{"compound": "H-terminated Si(100)-(2×1) with one H per dimer atom", "system": "reaction Si-H* + Zr(MeCp)2Me(OMe) → Si-Zr(MeCp)2(OMe)* + CH4 (ligand exchange on a hydrogen-ended surface), lateral cell size 1.18 nm²", "method": "r2SCAN+rVV10", "remark": "crowded by its periodic images", "TS bond length of the new H-C bond [Å]": 1.43, "TS bond length of the new Zr-Si bond [Å]": 3.45, "TS bond length of the scissile Si-H bond [Å]": 1.85, "TS bond length of the scissile Zr-C bond [Å]": 2.52, "lower bound on the imaginary frequency of the transition state [cm-1]": 1056}
{"compound": "α-cristobalite SiO2(101) with a single-silanol density of 4.9 nm⁻²", "system": "reaction O-H* + ZrCp(NMe2)3 → O-Zr(NMe2)3* + CpH (first ligand exchange), lateral cell size 1.63 nm²", "method": "r2SCAN+rVV10", "TS bond length of the new H-C bond [Å]": 1.37, "TS bond length of the new Zr-O bond [Å]": 2.24, "TS bond length of the scissile O-H bond [Å]": 1.29, "Zr-C distance at the transition state (a bond that the reaction breaks, shortest of 5) [Å]": 2.69, "Zr-C distance at the transition state (a bond that the reaction breaks, longest of 5) [Å]": 3.63, "lower bound on the imaginary frequency of the transition state [cm-1]": 972}